Calculated properties

DFT-PBEsol gives orthorhombic Al₂InAs₃ (#31) a longitudinal sound velocity vl (polycrystalline) of 5.027 km s⁻¹, an isotropic aggregate VS of 2.795 km s⁻¹ and a Debye temperature from elastic constants of 319.2 K.
DFT (LDA) predicts that a sheet of orthorhombic VWS₄ (#51) (number of layers: 2) has a DOS within ~0.2 eV of EF of 0.504 states/eV per atom.
PET-MAD-S 1.6 (machine-learned potential) gives monoclinic ZnSr₂NAs (#11) a volume per atom of 22.6 Å3/atom.
BEEF-vdW gives the tetragonal Tl₂PdNaF₆ (100) surface (#139) (d_slab = 11.9 Å) (remark: doubtful: it includes the strain energy of another functional's geometry) a surface energy of 0.36 J/m2.
HISS gives the orthorhombic ZrCuNaTe₃ (100) surface (#62) (d_slab = 22.1 Å) a VBM depth below vacuum of 4.11 eV.
DFT-PBEsol gives monoclinic Si₄CSnGe₂ (#8) a nearest-neighbor distance averaged over Ge atoms of 2.335 Å and a nearest-neighbor distance averaged over Sn atoms of 2.207 Å.
DFT-r2SCAN predicts that V(Nb)⁰ (14-fold site) in tetragonal PtWNb₆ (#139) (32 atoms per supercell, pure elements as reference) has an energy of formation of 3.31 eV.
DFT-r2SCAN gives tetragonal NiRu₂Lu₃ (#123) a volume per atom of 18.0 Å3/atom.
DFT-PBEsol predicts that the orthorhombic Ti₃Sc (001) surface (#59) (d_slab = 20.9 Å) has a theoretical energy band gap of 0.00 eV.
DFT-r2SCAN gives monoclinic Al₅Ga₃PAs₇ (#6) a lattice constant a of 9.780 Å, a cell length b of 3.996 Å, a unit-cell parameter c of 9.783 Å and a β angle of the conventional unit cell of 109.5 degrees.
GAM gives the orthorhombic TiHfSe₄ (110) surface (#74) (d_slab = 10.3 Å) (remark: doubtful: it includes the strain energy of another functional's geometry) a surface energy of 0.21 J/m2.
DFT-HSE06 gives the orthorhombic Rh₅Nb (100) surface (#65) (d_slab = 5.7 Å) (remark: doubtful: it includes the strain energy of another functional's geometry) a surface energy of 2.91 J/m2.
DFT (LDA) gives Ti3Pt2PdZn2Al (Amm2) (remark: doubtful: it includes the strain energy of another functional's geometry) a formation energy per atom of -0.75 eV/atom.
DFT-r2SCAN predicts that V(Si)⁰ in orthorhombic AlSc₂Si₂ (#71) (40 atoms per supercell, pure elements as reference) has an energy of formation of 1.94 eV.
r2SCAN+D3(BJ) gives a sheet of monoclinic Bi₂BaO₄ (#12) (thickness 1 layer) a VBM depth below vacuum of 4.99 eV.
DFT-r2SCAN predicts that orthorhombic Al₆WTa (#65) has a theoretical energy band gap of 0.00 eV.
DFT (LDA) predicts that BaMgCu2 (R-3m) has a DOS within ~0.2 eV of EF of 0.571 states/eV per atom and an average electron speed at the Fermi level of 5.280 10⁵ m/s.
LAK predicts that V(Ga)⁰ (10-fold site) in tetragonal Ga₅Cu (#140) (Cu-rich limit, 24-atom supercell) (remark: doubtful: it includes the strain energy of another functional's geometry) has an energy of formation of -0.38 eV.
HISS predicts that the orthorhombic CuHf₂Si₄ (001) surface (#63) (d_slab = 7.3 Å) (remark: doubtful: it includes the strain energy of another functional's geometry) has a surface energy of 2.01 J/m2.
BLYP gives La(Zn)⁰ (site 1 of 3) in tetragonal InZn₄Ag₃La₂ (#115) (simulation box of 30 atoms) a DOS within ~0.4 eV of EF of 0.692 states/eV per atom.
MACE-MPA-0 (machine-learned potential) predicts that rhombohedral Ga₂Fe₃ (#166) has an elastic constant C44 of 41.34 GPa, a VRH Poisson's ratio of 0.312, a longitudinal sound velocity vl (polycrystalline) of 4.973 km s⁻¹, an isotropic aggregate VS of 2.597 km s⁻¹ and a Debye temperature from elastic constants of 357.9 K.
r2SCAN+rVV10 gives MnSnSe4 (P-1) a volume per atom of 23.8 Å3/atom.
DFT (LDA) gives Bi(Te) (4-fold site) in monoclinic Sn₃MoS₄Te₄ (#8) (substituted fraction x = 1/8) (remark: doubtful: the cells may differ in a second way, such as a distortion that only some of them made, so their differences needn't come from the stated change) a DOS within ~0.4 eV of EF of 0.468 states/eV per atom.
rVV10 predicts that a sheet of monoclinic Bi₅SbS₂Te₇ (#8) (number of layers: 2) has a theoretical energy band gap of 0.55 eV.